Simulation summary

Sn in place of one Si atom 0.7 Å below the Si/Ti-terminated TiSi(210) surface, axes b < c < a by r²SCAN+rVV10 on rescaled rev-vdW-DF2 geometries (remark: the same calculation in rev-vdW-DF2 missed its lab check on pure metals) → substitution energy (Sn taken from solid α-Sn, Si returned to solid Si) 0.97 eV, segregation energy (from the like site 5.0 Å deep, negative if this site is favored) -1.03 eV
diffusion of Ru through the fcc Cu lattice by PBEsol (remark: the same calculation in r2SCAN missed its lab check) → energy of the substitutional Ru above the most stable state of Ru there 0.00 eV, energy of the pair of substitutional Ru and a vacancy on Cu sites above the most stable state of Ru there 1.23 eV
amorphous In-Ga-Zn oxide (In:Ga:Zn = 3:1:1), In atom (bonded to 5 O; 3.00 Å from the defect) at interstitial H (charge -1; as a hydroxyl; nearest metals Zn at 2.4 Å, Zn at 2.7 Å, In at 2.7 Å, In at 2.9 Å and In at 2.9 Å) by r2SCAN (remark: not checked against measurements; a learned potential made the glass; metals trap two of the electrons, and in HSE06 such forms are almost never as stable as charge +1; includes a lasting rearrangement of the glass; without the cell's charged background, about 0.2 eV higher per unit of positive charge; with the core hole its sign may differ) → initial-state In 1s binding-energy shift (relative to its element's mean in the defect-free film) 0.00 eV, initial-state In 1s binding-energy shift (relative to the same atom without the defect) 0.10 eV
aqueous equilibrium [Hf(C2H3O2)(OH)(H2O)4]²⁺ + H2O ⇌ [Hf(C2H3O2)(OH)2(H2O)4]⁺ + H⁺, ligand, in any protonation state: acetate by PBE0-D3(BJ)/SMD//B3LYP-D4 with no outer waters and a literature proton hydration energy (remark: the same calculation in ωB97M-V/SMD missed its lab check; the method's mean absolute error on like measurements is 4.1 log units) → pKa at 25 °C 3.9